Simulation summary

OH-terminated α-cristobalite SiO2(101) with 4.9 single Si-OH groups per nm², band of the torsion of OH bonded to Si (mixed with the bend of OH bonded to Hf; the lower in wavenumber of 2 such; one mode per cell) at the reacting site after the step Hf-O-H* + GaMe3 → Hf-O-GaMe2* + CH4 (earlier: HfCl4 binds at O-H and loses Cl as HCl, then H2O replaces the grafted group's Cl with OH, releasing HCl (three times)), 1.6 nm² cell by rev-vdW-DF2 (remark: not checked against measurements; the product may have lower forms) -> absolute IR intensity A per cell (E-field perpendicular to the surface) 15 km/mol
rhombohedral AlLaO3 (space group R-3c), oxygen divacancy, charge 0 by r2SCAN (remark: the vacancy's electrons may be shared out unevenly) -> q_Bader(O) for one atom 3.1 Å from the defect center -1.57 e, q_Bader(Al) for one atom 3.1 Å from the defect center 2.20 e, ⟨q_Bader⟩ over 2 La atoms at 3.5 Å from the defect centre 2.04 e, q_Bader(O) for one atom 3.6 Å from the defect center -1.58 e, ⟨q_Bader⟩ over 2 La atoms at 3.6 Å from the defect centre 2.07 e, q_Bader(O) for one atom 3.7 Å from the defect center -1.58 e
bare Co(0001), P atom (bonded to 3 Co of the surface) of reacted PCl3 (split into P (on Co) and 3 × Cl (on Co)), coverage 1.19 per nm² by RPBE ΔSCF on r²SCAN+rVV10 geometries (remark: not checked against measurements; other products may be lower) -> XPS chemical shift of P 2p3/2 vs. P bonded to 3 Cl in PCl3(g) (adsorbate-free surface work function added) -6.84 eV
ferroelectric orthorhombic HfO2 (space group Pca21) with 3.12% of the anion sites occupied by N and 3.12% by H, stress-free, Hf32O60N2H2 cell, uniform polarization reversal with the polar and spacer layers swapping roles by r²SCAN+rVV10 (remark: not checked against measurements) -> energy of the switched state relative to the initial state, with the dopant sites unchanged 38.4 meV per formula unit, spontaneous polarization P_s (half the switched charge along c) 52.4 μC/cm2
tetragonal Al3Ru2 (space group I4/mmm), freestanding nanowire (growth direction [110], diameter 0.77 nm), 15 atoms per repeat, as Al9Ru6, 300 K, current along the wire by RPBE on rescaled r²SCAN geometries (remark: not checked against measurements) -> G_ball 4.94 G₀, Sharvin conductance per unit area 0.802 ×10¹⁵ S/m², ballistic conductance per unit area normalised by its bulk value 1.60, CRTA conductivity divided by the bulk value at identical τ 1.59
a-In2O3, O atom (bonded to 4 In at 2.11 to 2.21 Å), defect-free, quenched sample 5 by r2SCAN (remark: such values missed their lab check; a learned potential made the glass) -> oxygen-17 quadrupolar coupling C_Q -1.58 MHz, EFG asymmetry parameter η 0.73
tetragonal HfO4Si (space group I41/amd), complex formed by Al substituting for Si and F substituting for O, in its lowest form at each charge by HSE06 (remark: the supercell may bias an open shell's anisotropy; not checked against measurements) -> lowest eigenvalue of the elastic dipole tensor in charge state +1, with the Fermi level at the VBM (positive for lattice expansion) 4.9 eV, second-largest principal value of the elastic dipole tensor P_ij at q = +1 with the Fermi level at the valence band edge (positive sign for expansion) 6.2 eV, most positive principal value of the elastic dipole tensor for charge state +1, Fermi level pinned at the VBM (positive for an expansive defect) 13.1 eV
β-Ga2O3, Sb substituting for Ga, on the Ga site with 6 O neighbours at a mean 2.00 Å, net spin 1 μB at charge +1 and 0 μB at charge 0 by HISS (remark: one charge is never the lowest (negative U); the host also self-traps holes; such values missed their lab check) -> vertical photoluminescence energy for hole capture at charge 0 2.56 eV, vertical photoionization energy for hole emission from charge state +1 5.30 eV
SnCl4 + H2O2 → Sn(OOH)Cl3 + HCl (gas-phase protonolysis) by ωB97X-D3(BJ) -> entropy of activation at 298 K and 1 bar (singlet pathway, from separated reactants) -146.8 J/(mol K), ΔZPE‡ (singlet, relative to separated reactants) -9.4 kJ mol⁻¹
β-N4Si3 (space group P63/m), C substituting for N, 2c (on the threefold axis) N site, charge +1, C relaxed off the site, no free-carrier scattering, 1e20 defects/cm³, 300 K, relaxation-time approximation by r²SCAN + T-matrix and Boltzmann transport (remark: this method missed its lab check on dopants that give free carriers; the defect's scattering is probably a little low; this method makes the pure crystal's conductivity far too high) -> vibrational frequency below which modes carry 50% of the phonon heat flux 4.0 THz, phonon MFP Λ at κ_cum/κ_L = 50% 380 nm
gaseous CoCp(CO)(NH3), name: ammine(carbonyl)(cyclopentadienyl)cobalt by binary-encounter-Bethe (BEB) theory on G0W0 levels//ωB97X-D3(BJ) (remark: not checked against measurements; a ground state's spin is unsure) -> total electron-impact ionization cross section at 8 eV 0.345 Å², total electron-impact ionization cross section at 10 eV 1.29 Å², total electron-impact ionization cross section at 12 eV 2.29 Å², total electron-impact ionization cross section at 15 eV 4.45 Å², total electron-impact ionization cross section at 20 eV 8.81 Å², total electron-impact ionization cross section at 30 eV 15.6 Å²
subsurface O interstitial in Pd(111), the most weakly bound atom of an adsorbed layer of 10.1 O atoms/nm² (6 per cell), with the others left on the surface, most stable site 2.15 to 4.3 Å deep by rev-vdW-DF2 (remark: this method missed its lab check on pure metals) -> energy difference ΔE with respect to O at the surface adsorption site 0.77 eV